We ran hybrid DFT (HSE06) on a (0 1 0)-oriented orthorhombic MgZr3Pt2PdIn2 surface [Amm2] (slab thickness = 19.6 Å) (remark: doubtful: it includes the strain energy of another functional's geometry) and found that its surface energy is 1.84 J m-2.
When tellurium incorporated on the silicon sublattice in zinc silicate-II (on 1 of 4 sublattice sites) is calculated with hybrid DFT (HSE06), the calculated largest energy gap near the Fermi level is 3.707 eV and the calculated energy separation between the highest filled and lowest empty states is 3.707 eV. Experimentally, undoped Zn2SiO4 (willemite, R-3) has a band gap of 5.4 eV.
We ran DFT (r2SCAN) on Sc4Au3Sn [R-3m] and found that its formation energy is -0.81 eV per atom.
We ran hybrid DFT (HSE06) on tetragonal Na2GaBO4 [I-4] and found that its me* is 0.44 mₑ.